Computed values

| formula | system | theory | remark | segregation energy from a substitutional site in bulk Ir (negative if bound) [eV] |
|---|---|---|---|---|
| phosphorus at the Σ5 (210)[001] symmetric tilt grain boundary in fcc iridium | substituting for Ir 1.2 Å from the boundary plane, one solute atom per 0.83 nm² | r2SCAN | this method missed its lab check | -2.19 |